DFT results

formula & symmetry & case & method & remark & result & experimental value \\
\hline
ScAlN2 & C2/m & -1% uniaxial strain along [100] & DFT-r2SCAN & - & energy relative to the unstrained structure 1.567 meV/atom; σ (uniaxial, tension positive) -4.805 GPa & - \\
NiAgIn4 & P4/mmm & - & DFT-PBEsol & - & bulk modulus B0 75 GPa & - \\
ferroelectric orthorhombic hafnium oxide & - & -1% biaxial strain in the (100) plane & DFT-r2SCAN & - & wavenumber of the lowest-lying optical phonon at the Brillouin zone centre (negative if imaginary) 126.7 cm^-1; average lattice thermal conductivity at 300 K 12.94 W/(m K); direction-averaged lattice contribution to the thermal conductivity at 300 K with every element isotopically pure 12.99 W/(m K) & unstrained HfO2 (monoclinic, P21/c): thermal conductivity 1.14 W/(m K) \\
LiAg2SbS4 & I-4 & +0.5% uniaxial strain along [110] & SOGGA11 & - & energy relative to the unstrained structure 0.020 meV/atom; σ (uniaxial, tension positive) 0.188 GPa & - \\
TiPdNiGa & F-43m & on the lattice of TiPdNiAl & r2SCAN+rVV10 & - & mean density of states in a window of roughly ±0.2 eV centred on EF 0.780 states/eV per atom; average vF 3.185 10⁵ m/s; largest on-site spin moment 0.000 μ_B & - \\
Ir2CuZn & P4mm & +0.75% uniaxial strain along [100] & DFT-HSE06 & - & computed energy gap 0.0 eV & - \\
TeSe3O12 & P2 & +1.5% shear strain between [001] and [010] & DFT-r2SCAN & - & average nearest-neighbour interatomic distance 1.804 Å; shortest Se–neighbor distance in the first coordination shell 1.766 Å; maximum first-shell Se–neighbour separation r_max 1.882 Å & - \\
Ag2Cu3Al3 & R32 & - & DFT-r2SCAN & - & mean density of states in a window of roughly ±0.2 eV centred on EF 0.298 states/eV per atom & - \\
Mn4GaAl & Cmmm & -3.6% biaxial strain in the (001) plane & DFT-PBEsol & - & mean density of states in a window of roughly ±0.2 eV centred on EF 0.903 states/eV per atom; energy relative to the unstrained structure 46.45 meV/atom; average in-plane stress (tensile positive) -19.98 GPa & - \\
Ba2CaO3 & Immm & - & DFT-HSE06 & - & ρ 5.387 g cm⁻³; average nearest-neighbour interatomic distance 2.551 Å; lattice parameter a 3.691 Å; lattice constant c 11.40 Å; Ca-site bond length averaged over the 6 nearest neighbours 2.534 Å & - \\
Hf4Al3 & P6/mmm & - & DFT-PBEsol & doubtful: two programs disagree under PBEsol & phonon contribution to the c-axis resistivity at 300 K 14.13 uOhm cm; λep 0.238 & - \\
SiSSe & Cmmm & at 4 GPa & HSE06+D3(BJ) & - & computed energy gap 2.6 eV & - \\